CCSD(T)//ωB97X-D3(BJ) predicts that the gas-phase dissociative ionization e⁻ + SiCl2(SMe) → SiCl2 + SMe⁺ (rearranged) + 2 e⁻ (remark: not checked against measurements) has a thermochemical threshold at 0 K of 9.76 eV.
DFT (r2SCAN) predicts that interstitial O paired with F sitting off-centre in the Ru vacancy in hexagonal ruthenium (P6$_{3}$/mmc) (96-site supercell) has a F–O distance in the lowest-energy configuration found of 2.15 Å.
hybrid DFT (HSE06) predicts that a Sc-on-Mo substitution (Sc$_\text{Mo}$) in 2H-molybdenum diselenide (remark: not checked against measurements) has a maximum stable charge state, q$_{max}$ of 0.00 e.
DFT (r2SCAN) gives an In atom (bonded to 6 O; 2.49 Å from the defect) at interstitial H (charge +1; as a hydroxyl; nearest metals Ga at 2.3 Å, In at 2.5 Å, Zn at 2.5 Å, In at 2.8 Å and In at 3.4 Å) in amorphous InGaZnO4 (remark: not checked against measurements; a learned potential made the glass; includes a lasting rearrangement of the glass; without the cell's charged background, about 0.2 eV higher per unit of positive charge; with the core hole its sign may differ) an initial-state indium 1s core-electron binding energy minus its mean value in the film without defects of -0.32 eV and a ΔE$_{B}$(In 1s, initial state) with respect to the same site in the defect-free cell of -0.21 eV.
optB86b-vdW on r2SCAN geometries gives vacancy-assisted Ti migration in tetragonal Ru$_{2}$Al$_{3}$ (I4/mmm) (on Al's site, paired with a vacancy of Al) (remark: the same calculation in r2SCAN missed its lab check; a lower, disordered structure isn't counted; an upper bound) an activation energy for diffusion with a frozen-in vacancy concentration of 0.91 eV.
DFT (r2SCAN) predicts that an Y–H defect pair (Y$_\text{Zr}$–H$_\text{i}$) in monoclinic zirconia (P2$_{1}$/c) (charge 0) (remark: such values missed their lab check) has an initial-state chemical shift of the oxygen 1s binding energy for one atom 1.1 Å from the centre of the defect, referenced to the perfect lattice of 1.23 eV, an initial-state O 1s core-level binding-energy shift relative to the perfect crystal (single atom 2.2 Å from the defect center, lower value of the 2 inequivalent sites at that distance) of -0.25 eV, an initial-state O 1s core-level binding energy shift relative to the pristine crystal for an atom 2.2 Å from the defect center (higher value of 2 inequivalent site types at that distance) of -0.17 eV, an initial-state chemical shift of the oxygen 1s binding energy for one atom 2.3 Å from the centre of the defect, referenced to the perfect lattice of -0.27 eV, an initial-state chemical shift of the oxygen 1s binding energy for one atom 2.7 Å from the centre of the defect, referenced to the perfect lattice of -0.27 eV and an initial-state O 1s core-level binding-energy shift relative to the perfect crystal (single atom 3.1 Å from the defect center, lower value of the 2 inequivalent sites at that distance) of -0.01 eV.
hybrid DFT (HSE06) predicts that P substituting for Si close to the interface of SiO$_{2}$ with the polar 4H-SiC surfaces (1.4 Å into the 4H-SiC from interface 2, the C face, (000-1), of 4H-SiC against SiO2, at a site bonded to 4 C, Fermi level at the VBM of 4H-SiC, against black P and Si) (remark: one site in one model; not checked against measurements) has a formation energy (q = +1) of -0.83 eV and a formation energy (q = -1) of 7.03 eV.
HSE06 on r2SCAN geometries predicts that an O atom (bonded to 3 In and 1 Ga; 3.99 Å from the defect) at interstitial H (charge -1; as a hydroxyl; nearest metals In at 2.5 Å, In at 2.5 Å, Ga at 2.5 Å, Ga at 2.6 Å and In at 2.6 Å) in amorphous In-Ga mixed oxide with a molar In-to-Ga ratio of 1:2 (remark: such values missed their lab check; a learned potential made the glass; metals trap two of the electrons, and in HSE06 such forms are almost never as stable as charge +1) has a nuclear quadrupole coupling constant C_Q of ¹⁷O of 1.75 MHz.
r2SCAN on HSE06 geometries predicts that a Mg–N defect pair (Mg$_\text{Si}$–N$_\text{C}$) in 4H-silicon carbide (4H polytype, charge +1, spin 1, on the hexagonal site of C and the quasi-cubic site of Si, about Cs symmetry, nucleus: Mg with 1 N at 2.04 Å and 3 C at 2.13 to 2.14 Å, part of the defect, 2.13 Å from the atom with the most spin) (remark: the isotropic part lacks core polarization) has an A$_{iso}$(²⁵Mg) of 6.03 MHz and an anisotropic ²⁵Mg hyperfine coupling constant b (A∥ = a + 2b) of 1.52 MHz.
rev-vdW-DF2 predicts that the band of the Zr-O stretch of OH bonded to Zr (the higher in wavenumber of 2 such; one mode per cell) at the reacting site before the step Zr-O-H* + Hf(NMe2)4 → Zr-O-Hf(NMe2)3* + HNMe2 (earlier: ZrCl4 binds at O-H and loses Cl as HCl, then H2O replaces the grafted group's Cl with OH, releasing HCl (three times)) on α-cristobalite SiO$_{2}$(101) slab bearing 4.9 single silanols (≡Si-OH) per square nanometer of surface (1.6 nm² cell) has a mean length of the bonds involved in the stretch of 1.926 Å.
PBEsol ΔSCF on r2SCAN+rVV10 geometries gives a surface Ge atom (bonded to 3 Ge, and to P of the adsorbate; 0.5 Å below the adsorbate-free surface's top heavy atom) beside reacted PCl3 (split into Cl2P (on Ge) and Cl (on Ge)) on unpassivated germanium (100) in the p(2×2) tilted-dimer structure (coverage 0.78 per nm²) (remark: its lab check passed, but had no case like this; a 3p hole stands in for the 3d one; other products may be lower) a BE(Ge 3d5/2) relative to E$_{vac}$ of the surface prior to adsorption (single-line experimental calibration) of 33.98 eV and a Ge 3d5/2 relative binding energy (substrate line set to zero) of 0.15 eV.
r2SCAN + one-dimensional multiphonon theory with HSE06 coupling gives Ta on In's site in zinc-blende InP (F-43m) (net spin 1 μB at charge +1 and 2 μB at charge 0) (remark: other routes probably dominate; depends on where the coupling is taken; such values missed their lab check badly, and real capture can be far faster) a direct non-radiative multiphonon capture cross-section for electrons at 300 K, defect initially in charge state +1 of 1.7e-19 cm².
r2SCAN+rVV10 gives a freestanding (101)-oriented rutile SnO$_{2}$ (P42/mnm) film 2 cation layers thick (bare) (remark: the same calculation in HSE06 missed its lab check; the k-mesh can miss a band edge) an ionisation potential from the bulk valence band maximum averaged over the two faces of 7.93 eV.
r2SCAN+rVV10 + transition-state theory with a kT/h prefactor gives an O vacancy near the interface of monoclinic HfO2(001) on amorphous SiO2 (6.0 Å into the amorphous SiO2 from interface 1, total charge 0, reaction: Si-Si + HCl → Si-Cl + H-Si) (remark: one path at one site in one model; not checked against measurements) a zero-point-corrected log10 of the reverse reaction rate in s⁻¹ at 125 °C of -10.2 and a zero-point-corrected log10 of the reverse reaction rate in s⁻¹ at 400 °C of -0.5.
HSE06 ΔSCF on r2SCAN geometries gives an In atom (neighbours O at 2.15, 2.19, 2.20 and 2.20 Å; H at 1.74 Å; nearest metal Zn at 3.08 Å; 1.74 Å from the defect) at an O vacancy with one H 3.7 Å away (charge -1; as H on metal; the missing O was bonded to 1 In and 2 Zn; the metals nearest to the vacant site are Zn at 1.7 Å, In at 1.8 Å, Zn at 1.8 Å, Zn at 3.0 Å and In at 3.4 Å) in amorphous In-Zn oxide (In:Zn = 2:1) (remark: not checked against measurements; a learned potential made the glass; it may ionize in a larger cell; metals trap two of the electrons, and in HSE06 such forms are almost never as stable as charge +1; without the cell's charged background, about 0.2 eV higher per unit of positive charge) an E$_{B}$(In 3d) − ⟨E$_{B}$(In 3d, defect-free film)⟩ of 0.03 eV.
r2SCAN+rVV10 predicts that magnesium substituting for Si at the coincidence-matched interface of Si-terminated CoSi$_{2}$(111) and two sheets of graphene (one solute atom per 1.10 nm², matched at 3:7 surface cells, rotated by 10.9°, graphene strained by 0.1% and 0.1%) (remark: the same calculation in r2SCAN missed its lab check; an idealized interface, with no sites tried inside the graphene) has a ΔW$_{sep}$ per solute atom (Rice-Wang), solute on the CoSi$_{2}$ fracture surface, negative for embrittlement of 0.21 eV and a change in interfacial work of separation ΔW$_{sep}$ per area, solute on the CoSi$_{2}$ side after fracture of 0.03 J/m2.